Simulation summary

compound, space group, theory, net magnetic moment [μB/atom]
intermetallic Zr8Tc, No. 148, r2SCAN, 0.00
Zn4PtO5, P42/mmc, r2SCAN, 0.00
lithium barium bismuth telluride Li6BaBi2Te, No. 160, HSE06+D3, 0.00
La4InO3, P63/mmc, r2SCAN, 0.00
scandium hafnium titanium nitride Sc3HfTiN5, No. 160, r2SCAN, 0.00
intermetallic CdIn, No. 221, PBEsol, 0.00
intermetallic YMgPt2, No. 123, r2SCAN, 0.00
Pb2AsS, R-3m, r2SCAN+rVV10, 0.00
ordered Ge0.0625Si0.9375C, No. 111, HSE06, 0.00
Ag2Ti2O2(AsO4)(PO4), No. 33, r2SCAN+rVV10, 0.00
IrTe2, Pnma, vdW-DF-cx, 0.00
sanbornite (BaSi2O5), -, r2SCAN+rVV10, 0.00
cesium copper vanadium telluride CsCu2VTe4, No. 40, r2SCAN+rVV10, 0.00
calcium chromium vanadium oxide Ca4CrV3O12, No. 2, r2SCAN+U, 0.00
K3NaMg2Ge2O8, No. 29, r2SCAN+rVV10, 0.00
iron titanium oxide FeTiO3, No. 2, r2SCAN+U, 0.00
Ta2H3, R-3c, r2SCAN, 0.00
mercury zinc sulfide Hg5Zn7S12, No. 4, r2SCANh, 0.00
Cs2LiRh2ZnAs2Se2, P-4m2, r2SCAN, 0.00
tungsten molybdenum boride W2MoB3, No. 63, r2SCAN+D4, 0.00
CoGa2O4, Fd-3m, r2SCAN, 0.00
Lu2Si2O7, No. 14, r2SCAN, 0.00
intermetallic WRh2, No. 63, PBEsol, 0.00
Sc2B2Se, No. 187, r2SCAN, 0.00